First-principles data

With LDA, we obtain for the (100) surface of Pd8AuSn2 [C2/m] (13.3 Å film) a work function φ of 4.72 eV.

Calculations on tin on the bismuth site in rhombohedral La₂AsBi [#166] (sublattice concentration 1/7) with r2SCAN yield a near-Fermi-level density of states (DOS, window half-width ≈ 0.4 eV) of 0.310 states/eV per atom.

Calculations on arsenic on the selenium site (site 3 of 4) in monoclinic Cd₂HgSe₂Te [#8] (sublattice concentration 1/12) with PBEsol yield a substitutional energy of 1.63 eV.

With WC, we obtain for a neutral arsenic vacancy (site 2 of 2) in orthorhombic Rb₂As₃ [#69] (30-atom cell, As-rich growth conditions) (remark: doubtful: it includes the strain energy of another functional's geometry) a formation enthalpy of 1.07 eV.